Calculated properties

| Crystal | Case | Method | Remark | Infrared intensity gained (per cell, as that of one line of the same height) [km/mol] |
|---|---|---|---|---|
| α-cristobalite SiO2(101) with 4.9 single silanols per nm² | gain peak (mostly the O-H stretch of weakly hydrogen-bonded OH bonded to Si; the higher in wavenumber of 2 such) in the infrared difference spectrum (after less before, reacting groups only, field normal to the surface, 20 cm-1 line width) of the step Hf-O-H* + ZrCl4 → Hf-O-ZrCl3* + HCl (earlier: HfCl4 binds at O-H and loses Cl as HCl, then H2O replaces the grafted group's Cl with OH, releasing HCl (three times)), 1.6 nm² cell | r2SCAN+rVV10 | not checked against measurements; the product may have lower forms | 140 |
| Si(100)-(2×1), with one H on each dimer atom | gain peak (mostly the antisymmetric C-H stretch of CH3 bonded to Si) in the infrared difference spectrum (after less before, reacting groups only, field normal to the surface, 20 cm-1 line width) of the step Si-H* + SiMe3(NMe2) → Si-SiMe3* + HNMe2, 1.2 nm² cell | r2SCAN+rVV10 | not checked against measurements; this method's intensities are noisy on Si and Ge, and weak ones by twofold or more; the product may have lower forms | 13 |